With PBEsol, we obtain for a neutral B interstitial in W2MoN3 [P-6m2] (under +2% of biaxial strain in the (0001) plane, 24-atom cell) a density of states within about 0.4 eV of the Fermi level of 0.393 states/eV per atom.

With EAM (force field), we obtain for Pt<sub>2</sub>Cu<sub>3</sub> [R-3m] a bulk modulus of 156 GPa.